When recoil-free γ-ray resonance absorption by tin-119 in SmRh2Sn4 (Pnma, orthorhombic) is calculated with r2SCAN, the mean isomer shift δ with respect to CaSnO3 or SnO2 is 1.84 mm/s.

We ran r2SCAN on the 119Sn Mössbauer spectrum of Sr2Pd3AgSn4 (P-4m2) and found that its mean isomer shift δ with respect to CaSnO3 or SnO2 is 1.88 mm/s.

We ran r2SCAN on recoil-free γ-ray resonance absorption by tin-119 in Y2Rh3Sn5 (Cmc21, orthorhombic) and found that its mean isomer shift δ with respect to CaSnO3 or SnO2 is 1.79 mm/s.

We ran r2SCAN on the 119Sn Mössbauer spectrum of LaRhPtSn2 (P4/nmm) and found that its mean isomer shift δ with respect to CaSnO3 or SnO2 is 1.61 mm/s.

When recoil-free γ-ray resonance absorption by tin-119 in Sc2PtSn2 (C2/m, monoclinic) is calculated with r2SCAN, the mean isomer shift δ with respect to CaSnO3 or SnO2 is 1.73 mm/s.

When recoil-free γ-ray resonance absorption by tin-119 in ordered SnAs0.5P0.5 (Amm2, orthorhombic) is calculated with r2SCAN, the mean isomer shift δ with respect to CaSnO3 or SnO2 is 2.44 mm/s.

When the 119Sn Mössbauer spectrum of Pd2PtSn4 (R-3m) is calculated with r2SCAN, the mean isomer shift δ with respect to CaSnO3 or SnO2 is 2.02 mm/s.

We ran r2SCAN on the 119Sn Mössbauer spectrum of La2PdAg3Sn4 (P-4m2) and found that its mean isomer shift δ with respect to CaSnO3 or SnO2 is 1.92 mm/s.

We ran r2SCAN on the 119Sn Mössbauer spectrum of Ba2PdAg3Sn4 (P-4m2) and found that its mean isomer shift δ with respect to CaSnO3 or SnO2 is 2.08 mm/s.

We ran r2SCAN on recoil-free γ-ray resonance absorption by tin-119 in Ca2PdPtSn4 (Amm2, orthorhombic) and found that its mean isomer shift δ with respect to CaSnO3 or SnO2 is 2.07 mm/s.

When recoil-free γ-ray resonance absorption by tin-119 in Ba9Sn3N2 (P-3m1, trigonal) is calculated with r2SCAN, the mean isomer shift δ with respect to CaSnO3 or SnO2 is 1.88 mm/s.

We ran r2SCAN on recoil-free γ-ray resonance absorption by tin-119 in TiSnO4 (Cm, monoclinic) and found that its mean isomer shift δ with respect to CaSnO3 or SnO2 is 0.05 mm/s.

When recoil-free γ-ray resonance absorption by tin-119 in Ba3Zn2Sn7 (Cmmm, orthorhombic) is calculated with r2SCAN, the mean isomer shift δ with respect to CaSnO3 or SnO2 is 2.38 mm/s.

We ran r2SCAN on recoil-free γ-ray resonance absorption by tin-119 in Cu10Mn2Fe3Sn5S20 (I222, orthorhombic) and found that its mean isomer shift δ with respect to CaSnO3 or SnO2 is 1.73 mm/s.

We ran r2SCAN on recoil-free γ-ray resonance absorption by tin-119 in Ca3Co2Sn7 (Cmmm, orthorhombic) and found that its mean isomer shift δ with respect to CaSnO3 or SnO2 is 2.13 mm/s.

When recoil-free γ-ray resonance absorption by tin-119 in Y3Co2Sn4 (C2/m, monoclinic) is calculated with r2SCAN, the mean isomer shift δ with respect to CaSnO3 or SnO2 is 1.82 mm/s.

When recoil-free γ-ray resonance absorption by tin-119 in YPd2Sn4 (Pnma, orthorhombic) is calculated with r2SCAN, the mean isomer shift δ with respect to CaSnO3 or SnO2 is 2.22 mm/s.

When recoil-free γ-ray resonance absorption by tin-119 in Au5AlSn4 (P-1, triclinic) is calculated with r2SCAN, the mean isomer shift δ with respect to CaSnO3 or SnO2 is 2.45 mm/s.

When recoil-free γ-ray resonance absorption by tin-119 in Ba3Cu2Sn7 (Cmmm, orthorhombic) is calculated with r2SCAN, the mean isomer shift δ with respect to CaSnO3 or SnO2 is 2.33 mm/s.

When recoil-free γ-ray resonance absorption by tin-119 in Zr8Sn4CN3 (P-3m1, trigonal) is calculated with r2SCAN, the mean isomer shift δ with respect to CaSnO3 or SnO2 is 2.03 mm/s.

We ran r2SCAN on recoil-free γ-ray resonance absorption by tin-119 in Ba2Rh4Sn3Sb (P-4m2, tetragonal) and found that its mean isomer shift δ with respect to CaSnO3 or SnO2 is 1.84 mm/s.

When the 119Sn Mössbauer spectrum of CaSn4 (Imma) is calculated with r2SCAN, the mean isomer shift δ with respect to CaSnO3 or SnO2 is 2.56 mm/s.

We ran r2SCAN on the 119Sn Mössbauer spectrum of Ba2RhZn3Sn4 (P-4m2) and found that its mean isomer shift δ with respect to CaSnO3 or SnO2 is 2.05 mm/s.

When the 119Sn Mössbauer spectrum of SrIn2Sn3 (C2/c) is calculated with r2SCAN, the mean isomer shift δ with respect to CaSnO3 or SnO2 is 2.47 mm/s.